Computed values

CaMg₂N₂ [P3̄m1]; r2SCAN; clamped-ion dielectric permittivity ε(∞) 5.16; lowest optical phonon frequency at Γ 188 cm^-1; maximum phonon frequency ω_max at Γ (with NAC) 657 cm^-1; lowest IR-active phonon frequency 188 cm^-1; zero-frequency birefringence 0.97
ZrNiIn [P6̄2m]; r²SCAN+rVV10; formation energy from the elements -0.5 eV/atom
CaCdS₂ [R3̄m]; a calculation of effective masses (r²SCAN on HSE06's structure, without spin-orbit coupling); average hole effective mass 0.68 m0; electron density-of-states effective mass 0.24 m0; lightest principal electron mass 0.23 m0; heaviest principal electron mass 0.26 m0; energy of the next band above the CBM at the same k-point, relative to the CBM 1.74 eV; DOS effective mass md* for holes 2.30 m0
K2BaSnSe4 [I-42m]; r2SCAN; mass per unit volume 4.29 g/cm3; decomposition energy (negative if stable) 17 meV/atom; cohesive energy Ec 3.53 eV/atom [lab value: K2BaSnSe4 (trigonal): density 4.142 g/cm³ (single crystal, 153 K, calculated from X-ray cell)]
TlInS₂ [P6₃/mmc]; r²SCAN+rVV10; mass per unit volume 6.70 g/cm3; decomposition energy (negative if stable) -43 meV/atom; cohesive energy Ec 3.50 eV/atom
RbKNa₂O₂ [Pmma]; r2SCAN; formation energy from the elements -1.2 eV/atom
K₂CdSiS₄ [I4̄]; r2SCAN; formation energy from the elements -1.2 eV/atom
ZrCl3 [P63/mcm]; r2SCAN; photon-energy span of the optically clear window above the lowest-lying plasmon mode 2.53 eV; chroma C* 44; L* colour parameter 61; a* (CIE 1976 L*a*b*) 2; b* 44; smallest principal value of ħω_p 0.06 eV
CaBeGe [P4/nmm], compare: mixture; LDA; DFT-LDA atomic volume 17.42 Å3/atom; formation energy in the local density approximation -0.462 eV/atom
CrGa4 [Im-3m]; r2SCAN; formation energy from the elements -0.1 eV/atom
Hg₂SiTe₄ [I4̄]; r²SCAN+rVV10; calculated electronic band gap 0.9 eV
RbGaAl₂Te₅ [Cm]; r²SCAN+rVV10; mass per unit volume 4.59 g/cm3; decomposition energy (negative if stable) 29 meV/atom; cohesive energy Ec 3.31 eV/atom
K2CuGaP2 [Ibam]; HSE06; calculated electronic band gap 1.0 eV
VW4 [I4/m]; r2SCAN; magnetic moment 0.0 μ_B/atom
KPo [P6₃/mmc]; PBE; formation energy from the elements -0.7 eV/atom
Ca₂BrF₂ [P4mm]; r²SCAN, for the best-conducting or the mean polarisation; energy of the lowest-lying plasmon mode for the most conducting or the mean polarization 1.56 eV
KAg₂As [I4/mmm]; r2SCAN; volume 29 Å3/atom
Cu₂H [P3̄m1]; vdW-DF3-opt2; mass per unit volume 8.18 g/cm3; decomposition energy (negative if stable) 123 meV/atom; DOS(EF) 0.16 per eV per atom
CsSiPTe [C2]; r²SCAN+rVV10; volume 34 Å3/atom
LaRh₂B₂C [I4/mmm]; phonons alone in r²SCAN, at 300 K; mean free path of conduction electrons at 300 K with the r2SCAN meta-GGA 10.1 nm
Ga6P5SCl [Pmn21]; r²SCAN+D4; electron density-of-states effective mass 1.85 m0; smallest splitting between the lowest and next conduction bands near the conduction band minimum 0.00 eV; lightest principal electron mass 0.39 m0; heaviest principal electron mass 41.23 m0; energy of the next band above the CBM at the same k-point, relative to the CBM 0.02 eV; DOS effective mass md* for holes 0.56 m0
NaScF4 [Cc]; HSE06; calculated Eg (direct) 8.49 eV
Nb₅Mo₄Pd [P4/mmm]; rev-vdW-DF2; formation energy from the elements -0.1 eV/atom
KNaC₆Cl [R3m], treated as non-magnetic; r²SCAN+rVV10; volume 15 Å3/atom